Simulation summary

At the DFT (PBE) level, CoNiAl2 in No. 123 ((110) plane strained biaxially by -3.6%) shows a lattice parameter a of 4.124 Å, a c lattice constant of 2.784 Å, a density ρ of 6.047 g cm⁻³, a nearest-neighbor distance averaged over all atoms of 2.488 Å, a d_min(Co–first shell) of 2.488 Å and a longest Co–neighbour distance in the first coordination sphere of 2.488 Å. According to DFT-LDA, PdAuSn8 in No. 21 has a lattice parameter a of 6.404 Å, a lattice parameter b of 11.44 Å, a c lattice constant of 6.439 Å, a density ρ of 8.822 g cm⁻³, a nearest-neighbor distance averaged over all atoms of 2.773 Å and a d_min(Pd–first shell) of 2.763 Å. According to DFT (PBEsol), Ge2ZrTiO6 in No. 107 has a lattice parameter a of 5.384 Å, a density ρ of 4.785 g cm⁻³, a nearest-neighbor distance averaged over all atoms of 1.945 Å, a d_min(Ti–first shell) of 1.710 Å and a longest Ti–neighbour distance in the first coordination sphere of 1.710 Å. At the r2SCAN meta-GGA level, PbAl2HfO6 in R32 shows a lattice parameter a of 5.284 Å, a c lattice constant of 12.90 Å, a density ρ of 8.555 g cm⁻³ and a nearest-neighbor distance averaged over all atoms of 1.968 Å. According to DFT (PBEsol), InAl3C3 in No. 187 (-1.5% uniaxial deformation along [1-100]) has a lattice parameter a of 3.373 Å, a c lattice constant of 9.444 Å, a density ρ of 4.088 g cm⁻³, a nearest-neighbor distance averaged over all atoms of 2.013 Å, a d_min(Al–first shell) of 1.958 Å and a longest Al–neighbour distance in the first coordination sphere of 2.130 Å. According to DFT-LDA, MnFe3 in No. 12 (+1.5% uniaxial deformation along [100]) has a lattice parameter a of 8.073 Å, a lattice parameter b of 2.394 Å, a c lattice constant of 4.136 Å, a density ρ of 9.404 g cm⁻³, a nearest-neighbor distance averaged over all atoms of 2.387 Å and a d_min(Fe–first shell) of 2.386 Å. At the DFT (PBE) level, V2CoNiSi8 in No. 160 shows a lattice parameter a of 3.650 Å, a c lattice constant of 43.98 Å, a density ρ of 4.361 g cm⁻³, a nearest-neighbor distance averaged over all atoms of 2.356 Å, a d_min(V–first shell) of 2.500 Å and a longest V–neighbour distance in the first coordination sphere of 2.698 Å. At the DFT (PBE) level, Sc6InSnC2 in No. 225 shows a lattice parameter a of 9.072 Å, a density ρ of 4.691 g cm⁻³, a nearest-neighbor distance averaged over all atoms of 2.456 Å, a d_min(Sc–first shell) of 2.268 Å and a longest Sc–neighbour distance in the first coordination sphere of 2.268 Å. At the DFT (PBE) level, iridium dioxide in No. 136 (+1% uniaxial deformation along [001]) shows a lattice parameter a of 4.525 Å, a c lattice constant of 3.222 Å, a density ρ of 11.29 g cm⁻³, a nearest-neighbor distance averaged over all atoms of 1.981 Å, a d_min(O–first shell) of 1.981 Å and a longest O–neighbour distance in the first coordination sphere of 2.020 Å. When unstrained IrO2 (P42/mnm) is measured, the density is 11.7 g/cm³. When unstrained IrO2 (rutile, P42/mnm) is measured, a = 4.49, c = 3.14 Å. At the DFT (PBEsol) level, hafnium mononitride in No. 194 shows a lattice parameter a of 3.131 Å, a c lattice constant of 5.399 Å, a density ρ of 13.95 g cm⁻³, a nearest-neighbor distance averaged over all atoms of 2.256 Å, a d_min(Hf–first shell) of 2.256 Å and a longest Hf–neighbour distance in the first coordination sphere of 2.256 Å. Experiment gives HfN (cubic, Fm-3m) a density of 13.8 g/cm³ (298 K). At the DFT (PBEsol) level, Ni4AuCuSn2 in No. 38 (+1% uniaxial deformation along [100]) shows a lattice parameter a of 4.348 Å, a lattice parameter b of 5.576 Å, a c lattice constant of 9.001 Å, a density ρ of 11.15 g cm⁻³, a nearest-neighbor distance averaged over all atoms of 2.565 Å and a d_min(Cu–first shell) of 2.550 Å. At the DFT (PBEsol) level, Pt3Ge in No. 12 (pressurized to 6 GPa) shows a lattice parameter a of 7.739 Å, a lattice parameter b of 7.739 Å, a c lattice constant of 5.440 Å, a density ρ of 18.64 g cm⁻³, a nearest-neighbor distance averaged over all atoms of 2.482 Å and a d_min(Ge–first shell) of 2.436 Å. According to r2SCAN meta-GGA, AuAgPb3 in C2 (-4.5% uniaxial strain along [001]) has a lattice parameter a of 11.87 Å, a lattice parameter b of 6.768 Å, a c lattice constant of 6.653 Å, a density ρ of 11.63 g cm⁻³, a nearest-neighbor distance averaged over all atoms of 2.912 Å and a d_min(Pb–first shell) of 2.880 Å. According to DFT (PBEsol), Mg2LaTe3F in No. 187 ((0001) plane strained biaxially by +0.8%) has a lattice parameter a of 4.256 Å, a c lattice constant of 11.16 Å, a density ρ of 5.588 g cm⁻³, a nearest-neighbor distance averaged over all atoms of 2.810 Å, a d_min(Mg–first shell) of 2.942 Å and a longest Mg–neighbour distance in the first coordination sphere of 2.984 Å. At the DFT (PBE) level, 10H-zinc(II) sulfide (+1.2% uniaxial deformation along [0001]) shows a lattice parameter a of 3.838 Å, a c lattice constant of 31.82 Å, a density ρ of 3.985 g cm⁻³, a nearest-neighbor distance averaged over all atoms of 2.360 Å, a d_min(Zn–first shell) of 2.359 Å and a longest Zn–neighbour distance in the first coordination sphere of 2.375 Å. In the lab, unstrained ZnS (wurtzite 10H, P63mc) shows a = 3.824, c = 31.2 Å. In the lab, unstrained ZnS (wurtzite, P63mc) shows a density of 4.1 g/cm³ (300 K). At the DFT (PBE) level, ErMnSi2 in Immm shows a lattice parameter a of 5.249 Å, a lattice parameter b of 8.062 Å and a c lattice constant of 18.08 Å. According to DFT (PBEsol), HfVS4 in No. 115 has a lattice parameter a of 4.205 Å, a c lattice constant of 6.107 Å, a density ρ of 5.500 g cm⁻³ and a nearest-neighbor distance averaged over all atoms of 2.465 Å. At the rev-vdW-DF2 level, WMoTe4 in No. 187 (pressurized to 2 GPa) shows a lattice parameter a of 3.516 Å, a c lattice constant of 13.73 Å, a density ρ of 8.925 g cm⁻³, a nearest-neighbor distance averaged over all atoms of 2.730 Å, a d_min(W–first shell) of 2.734 Å and a longest W–neighbour distance in the first coordination sphere of 2.734 Å. According to DFT (PBE), CeTi2Ga2Sb in No. 99 has a lattice parameter a of 4.091 Å, a c lattice constant of 7.756 Å, a density ρ of 6.358 g cm⁻³, a nearest-neighbor distance averaged over all atoms of 2.790 Å, a d_min(Sb–first shell) of 2.928 Å and a longest Sb–neighbour distance in the first coordination sphere of 3.100 Å. At the DFT (PBE) level, SnSiO4 in No. 20 shows a lattice parameter a of 7.432 Å, a lattice parameter b of 7.441 Å, a c lattice constant of 7.573 Å, a density ρ of 3.343 g cm⁻³ and a nearest-neighbor distance averaged over all atoms of 1.693 Å. At the r2SCAN meta-GGA level, Ti4PtNi3Si4 in No. 6 ((001) plane strained biaxially by +2.4%) shows a lattice parameter a of 6.338 Å, a lattice parameter b of 3.764 Å, a c lattice constant of 6.966 Å, a density ρ of 6.744 g cm⁻³, a nearest-neighbor distance averaged over all atoms of 2.422 Å and a d_min(Si–first shell) of 2.281 Å. At the DFT (PBE) level, WTi4C5 in No. 166 shows a lattice parameter a of 3.065 Å, a c lattice constant of 37.72 Å, a density ρ of 7.068 g cm⁻³ and a nearest-neighbor distance averaged over all atoms of 2.164 Å. According to DFT (PBE), CoNiSi4 in R-3m (-1.6% uniaxial strain along [0001]) has a lattice parameter a of 3.818 Å, a c lattice constant of 36.81 Å, a density ρ of 4.931 g cm⁻³, a nearest-neighbor distance averaged over all atoms of 2.291 Å, a d_min(Co–first shell) of 2.246 Å and a longest Co–neighbour distance in the first coordination sphere of 2.339 Å. According to r2SCAN meta-GGA, LiAuSn2 in P-3m1 (-1% uniaxial strain along [0001]) has a lattice parameter a of 4.389 Å, a c lattice constant of 5.389 Å, a density ρ of 8.151 g cm⁻³, a nearest-neighbor distance averaged over all atoms of 2.744 Å, a d_min(Li–first shell) of 2.694 Å and a longest Li–neighbour distance in the first coordination sphere of 2.954 Å.